Simulation summary

At the r²SCAN+rVV10 level, a substrate-free ZrO$_{2}$ film with a thickness of 8 cation layers, cut parallel to the (101) plane of the polar Pca21 crystal (polar c direction, ε$_{∥}$ = -3% (biaxial), both faces bare, their signs taken from the polarization as cut) (remark: not checked against measurements; the film left that phase as it relaxed, and what it became depends on the search) shows an effective CN in cation plane 1, counted from the surface toward which the polarization points of 5.0, an effective CN in cation plane 2, counted from the surface toward which the polarization points of 6.3, an effective CN in cation plane 3, counted from the surface toward which the polarization points of 6.4, an effective CN in cation plane 4, counted from the surface toward which the polarization points of 6.3, an effective CN in cation plane 5, counted from the surface toward which the polarization points of 6.3 and an effective CN in cation plane 6, counted from the surface toward which the polarization points of 6.4.

At the r²SCAN+rVV10 level, a substrate-free HfO$_{2}$ film 6 cation layers thick, cut parallel to the (110) plane of the non-polar Pbcn crystal (indices based on a 4.9 × 5.7 × 5.2 Å unit cell, bare surfaces) (remark: not checked against measurements) shows an effective co-ordination number of cation layer 1, counting inwards from each face and averaging the two of 5.3, an effective co-ordination number of cation layer 2, counting inwards from each face and averaging the two of 5.9 and an effective co-ordination number of cation layer 3, counting inwards from each face and averaging the two of 5.9.